Simulation summary

| formula | space group | functional | result |
|---|---|---|---|
| Rb2CaCdAs2 | P-4m2 | r²SCAN+rVV10 | As quadrupolar coupling magnitude 130 MHz; maximum arsenic nuclear quadrupole resonance (NQR) frequency 70.5 MHz |
| In5Bi | R32 | r²SCAN | hyperbolic window width 0.00 eV; avg. Im ε$_{inter}$ for λ from 800 to 2500 nm 84 |